orthorhombic (Pca2_1) HfO2(001) ferroelectric capacitor with Zr-terminated ZrN(111) electrodes at zero bias, single-domain slab with 8 cation planes, rock-salt-structured ZrN strained to match it, abrupt contacts, P = 0 for cubic fluorite
functional: PBEsol with a finer k-mesh on r2SCAN+rVV10 geometries
remark: the same calculation in r2SCAN+rVV10 missed its lab check; the electrode is strained by up to 6.9%; includes any change in the interface's bonding
change in the electron barrier on polarization switching (pointing away from the electrode minus toward it): 0.37 eV

a shorted capacitor of polar (Pca21) HfO2 (001) between N-ended NbN(111) electrodes, 8 cation planes thick, rock-salt NbN strained to fit the film, abrupt single-domain model, polarization counted from cubic fluorite
functional: RPBE on r2SCAN+rVV10 geometries
remark: the same calculation in r2SCAN+rVV10 missed its lab check; an electrode reconstructed; includes any change in the interface's bonding
change in the electron barrier on polarization switching (pointing away from the electrode minus toward it): -1.38 eV

(001)-oriented polar orthorhombic Hf0.5Zr0.5O2 (space group Pca2_1) between short-circuited (111)-oriented rhodium electrodes, 8 cation layers thick, ordered alloy, fcc Rh strained to match the film, abrupt interfaces, single domain, polarization relative to cubic fluorite
functional: RPBE on r2SCAN+rVV10 geometries
remark: the same calculation in r2SCAN+rVV10 missed its lab check; the electrode is strained by up to 5.4%; includes any change in the interface's bonding
change in the electron barrier on polarization switching (pointing away from the electrode minus toward it): -0.54 eV

a shorted capacitor of polar (Pca21) HfO2 (001) between Pt(111) electrodes, 8 cation planes thick, fcc Pt strained to fit the film, abrupt single-domain model, polarization counted from cubic fluorite
functional: PBEsol on r2SCAN+rVV10 geometries
remark: the same calculation in r2SCAN+rVV10 missed its lab check; the electrode is strained by up to 6.2%; an electrode reconstructed; includes any change in the interface's bonding
change in the electron barrier on polarization switching (pointing away from the electrode minus toward it): -0.53 eV

(111)-oriented polar orthorhombic HfO2 (space group Pca2_1) between short-circuited (0001)-oriented ruthenium electrodes, monodomain layer 8 cation planes thick, abrupt junctions, hcp Ru strained to be commensurate with it, P taken as the difference from cubic fluorite
functional: PBEsol with a finer k-mesh on r2SCAN+rVV10 geometries
remark: the same calculation in r2SCAN+rVV10 missed its lab check; includes any change in the interface's bonding
change in the electron barrier on polarization switching (pointing away from the electrode minus toward it): -0.22 eV

(001)-oriented polar orthorhombic Hf0.5Zr0.5O2 (space group Pca2_1) between short-circuited (110)-oriented molybdenum electrodes, sharp-interface monodomain model, 10 cation planes, ordered alloy supercell, Mo (bcc, Im-3m) strained to the film's in-plane cell, cubic fluorite reference for P
functional: LDA on r2SCAN+rVV10 geometries
remark: the same calculation in r2SCAN+rVV10 missed its lab check; includes any change in the interface's bonding
change in the electron barrier on polarization switching (pointing away from the electrode minus toward it): 0.11 eV

a shorted capacitor of polar (Pca21) Hf0.5Zr0.5O2 (001) between N-ended TiN(111) electrodes, 8 cation planes thick, ordered alloy, rock-salt TiN strained to fit the film, abrupt single-domain model, polarization counted from cubic fluorite, with 1 O added for each outermost cation at its top interface, at the top electrode
functional: r2SCAN+rVV10
remark: this method missed its lab check; an electrode reconstructed; sensitive to spin; includes any change in the interface's bonding
change in the electron barrier on polarization switching (pointing away from the electrode minus toward it): 1.54 eV
effective screening length: 0.117 Å

orthorhombic (Pca2_1) Hf0.5Zr0.5O2(001) ferroelectric capacitor with O-terminated IrO2(100) electrodes at zero bias, 8 cation planes thick, ordered alloy, rutile IrO2 strained to fit the film, abrupt single-domain model, polarization counted from cubic fluorite, with 1/2 O removed for each outermost cation at its top interface, at the bottom electrode
functional: LDA on r2SCAN+rVV10 geometries
remark: the same calculation in r2SCAN+rVV10 missed its lab check; an electrode reconstructed; includes any change in the interface's bonding
change in the electron barrier on polarization switching (pointing away from the electrode minus toward it): 2.03 eV

shorted PbZr0.5Ti0.5O3-based FeCAP (P4mm phase, (001) orientation) with Au(001) electrodes, 16 cation planes thick, ending in (Zr,Ti)O2 below and PbO above, ordered alloy, fcc Au strained to fit the film, abrupt single-domain model, at the bottom electrode
functional: r2SCAN+rVV10
remark: this method missed its lab check; sensitive to the k-mesh; includes any change in the interface's bonding
change in the electron barrier on polarization switching (pointing away from the electrode minus toward it): 1.26 eV
effective screening length: 0.079 Å

Pt(111)/Pca2_1-Hf0.5Zr0.5O2(111)/Pt(111) junction in short circuit, 6 cation planes thick, ordered alloy, fcc Pt strained to fit the film, abrupt single-domain model, polarization counted from cubic fluorite, with Si in place of all the outermost cations at its top interface, at the top electrode
functional: PBEsol on r2SCAN+rVV10 geometries
remark: the same calculation in r2SCAN+rVV10 missed its lab check; an electrode reconstructed; rough, as the potential in the film isn't linear; includes any change in the interface's bonding
change in the electron barrier on polarization switching (pointing away from the electrode minus toward it): 1.61 eV

shorted metal-insulator-metal capacitor with CoAl(110) electrodes and a wurtzite ZnO(0001) dielectric, 8 cation planes thick, CsCl-type CoAl strained to fit the film, single domain
functional: PBEsol on r2SCAN+rVV10 geometries
remark: the same calculation in r2SCAN+rVV10 missed its lab check; an interface reacted; carriers spilled into the film in r2SCAN+rVV10, so barriers and fields reflect a pinned band edge, not the interface; includes any change in the interface's bonding
change in the electron barrier on polarization switching (pointing away from the electrode minus toward it): -0.98 eV

orthorhombic (Pca2_1) Hf0.5Zr0.5O2(001) ferroelectric capacitor with N-terminated MoN(0001) electrodes at zero bias, 8 cation layers, ordered cation arrangement, NiAs-type MoN pseudomorphic to the film, single ferroelectric domain, abrupt junctions, P relative to centrosymmetric cubic fluorite
functional: TASK on r2SCAN+rVV10 geometries
remark: the same calculation in r2SCAN+rVV10 missed its lab check; the electrode is strained by up to 8.1%; an electrode reconstructed; includes any change in the interface's bonding
change in the electron barrier on polarization switching (pointing away from the electrode minus toward it): -0.76 eV

a shorted capacitor of polar (Pca21) HfO2 (001) between Mo(110) electrodes, 8 cation planes thick, bcc Mo strained to fit the film, abrupt single-domain model, polarization counted from cubic fluorite, with 1/2 H added for each outermost cation at its top interface, at the bottom electrode
functional: RPBE on r2SCAN+rVV10 geometries
remark: the same calculation in r2SCAN+rVV10 missed its lab check; includes any change in the interface's bonding
change in the electron barrier on polarization switching (pointing away from the electrode minus toward it): -0.41 eV

orthorhombic (Pca2_1) HfO2(001) ferroelectric capacitor with Ti-terminated TiN(111) electrodes at zero bias, 8 cation planes thick, rock-salt TiN strained to fit the film, abrupt single-domain model, polarization counted from cubic fluorite, with 1/2 O added and 1/2 H added for each outermost cation at its top interface, at the bottom electrode
functional: LDA on r2SCAN+rVV10 geometries
remark: the same calculation in r2SCAN+rVV10 missed its lab check; includes any change in the interface's bonding
change in the electron barrier on polarization switching (pointing away from the electrode minus toward it): -0.17 eV

a shorted capacitor of wurtzite Ga0.67Sc0.33N (0001) between Re(0001) electrodes, 8 cation planes thick, ordered alloy with zigzag chains of the rarer cation, hcp Re strained to fit the film, single domain
functional: RPBE on r2SCAN+rVV10 geometries
remark: the same calculation in r2SCAN+rVV10 missed its lab check; an interface reacted; includes any change in the interface's bonding
change in the electron barrier on polarization switching (pointing away from the electrode minus toward it): -0.14 eV

shorted parallel-plate capacitor made of (0001)-oriented WZ Al0.67Sc0.33N and (111)-oriented, titanium-terminated TiN electrodes, 8 cation planes thick, ordered alloy with zigzag chains of the rarer cation, rock-salt TiN strained to fit the film, abrupt single-domain model, with 1/3 H added for each outermost cation at its top interface, at the top electrode
functional: r2SCAN+rVV10
remark: this method missed its lab check; the electrode is strained by up to 5.6%; includes any change in the interface's bonding
change in the electron barrier on polarization switching (pointing away from the electrode minus toward it): -0.70 eV
effective screening length: -0.027 Å

polar Pca2_1 HfO2(001) slab between two IrAl(110) electrodes held at the same potential, single-domain film of 8 cation layers, sharp interfaces, IrAl (CsCl structure) strained to the film lattice, P relative to cubic fluorite
functional: RPBE on r2SCAN+rVV10 geometries
remark: the same calculation in r2SCAN+rVV10 missed its lab check; sensitive to the k-mesh; includes any change in the interface's bonding
change in the electron barrier on polarization switching (pointing away from the electrode minus toward it): -0.28 eV

(0001)-oriented wurtzite-type Al0.67Sc0.33N between Ru(0001) electrodes at zero bias, 8 cation planes thick, ordered alloy with zigzag chains of the rarer cation, hcp Ru strained to fit the film, abrupt single-domain model, with 1/3 N added for each outermost cation at its top interface, at the top electrode
functional: r2SCAN+rVV10
remark: this method missed its lab check; includes any change in the interface's bonding
change in the electron barrier on polarization switching (pointing away from the electrode minus toward it): 0.11 eV
effective screening length: 0.004 Å

(001)-oriented polar orthorhombic Hf0.5Zr0.5O2 (space group Pca2_1) between short-circuited (110)-oriented tungsten electrodes, abrupt-interface single-domain slab with 8 cation planes, ordered cation arrangement, +1% equibiaxial strain, film lattice imposed in plane on bcc W, zero of polarization at cubic fluorite
functional: PBEsol on r2SCAN+rVV10 geometries
remark: the same calculation in r2SCAN+rVV10 missed its lab check; includes any change in the interface's bonding
change in the electron barrier on polarization switching (pointing away from the electrode minus toward it): -0.50 eV

parallel-plate capacitor of wurtzite-type Al0.67Sc0.33N(0001) with both Mo(110) plates grounded, 8 cation planes thick, ordered alloy with zigzag chains of the rarer cation, bcc Mo strained to fit the film, abrupt single-domain model, with Al in place of the metal of the electrode's first plane at its top interface, at the bottom electrode
functional: spin-polarized r2SCAN+rVV10 on geometries relaxed without spin
remark: the same calculation in r2SCAN+rVV10 missed its lab check; an electrode reconstructed; includes any change in the interface's bonding
change in the electron barrier on polarization switching (pointing away from the electrode minus toward it): -0.43 eV

a shorted capacitor of polar (Pca21) Hf0.5Zr0.5O2 (001) between Si-ended CoSi2(001) electrodes, 8 cation planes thick, ordered alloy, fluorite-type CoSi2 strained to fit the film, abrupt single-domain model, polarization counted from cubic fluorite, with 1/2 N added for each outermost cation at its top interface, at the top electrode
functional: PBEsol with a finer k-mesh on r2SCAN+rVV10 geometries
remark: the same calculation in r2SCAN+rVV10 missed its lab check; the electrode is strained by up to 5.1%; includes any change in the interface's bonding
change in the electron barrier on polarization switching (pointing away from the electrode minus toward it): 0.25 eV

(001)-oriented polar orthorhombic ZrO2 (space group Pca2_1) between short-circuited (110)-oriented tungsten electrodes, 8 cation planes thick, bcc W strained to fit the film, abrupt single-domain model, polarization counted from cubic fluorite, with 1/2 N added for each outermost cation at its top interface, at the bottom electrode
functional: RPBE on r2SCAN+rVV10 geometries
remark: the same calculation in r2SCAN+rVV10 missed its lab check; includes any change in the interface's bonding
change in the electron barrier on polarization switching (pointing away from the electrode minus toward it): -0.34 eV

a shorted capacitor of wurtzite ZnO (0001) between Mo-ended MoN(0001) electrodes, 8 cation planes thick, NiAs-type MoN strained to fit the film, single domain
functional: r2SCAN+rVV10
remark: this method missed its lab check; an interface reacted; a band edge is near the Fermi level in r2SCAN+rVV10, so carriers may spill into the film; includes any change in the interface's bonding
change in the electron barrier on polarization switching (pointing away from the electrode minus toward it): 0.23 eV
effective screening length: 0.012 Å

short-circuited RuAl/PbTiO3/RuAl (001) heterostructure with Ru-terminated RuAl and with PbTiO3 in the tetragonal P4mm phase, 16 cation planes thick, ending in TiO2 below and PbO above, CsCl-type RuAl strained to fit the film, abrupt single-domain model, at the top electrode
functional: PBEsol on r2SCAN+rVV10 geometries
remark: the same calculation in r2SCAN+rVV10 missed its lab check; the electrode is strained by up to 8.0%; carriers spilled into the film in r2SCAN+rVV10, so barriers and fields reflect a pinned band edge, not the interface; includes any change in the interface's bonding
change in the electron barrier on polarization switching (pointing away from the electrode minus toward it): -0.12 eV